Computed values

With DFT-r2SCAN, we obtain for SnO2 (tetragonal, P42/mnm) with 1.04% Br occupancy of the O site (5.7×10²⁰ cm⁻³) (periodic array of neutral dopants, at the undoped r2SCAN lattice, site symmetry mm2) (remark: not checked against measurements; another form is close in energy, and other methods may prefer it) a lattice strain along c if the cell were freed of 0.373 %, a lattice strain perpendicular to c if the cell were freed of 0.482 %, a linear lattice strain per dopant density of 7.75 Å³ and a calculated change in the band gap from the dopants' lattice strain alone of -0.152 eV.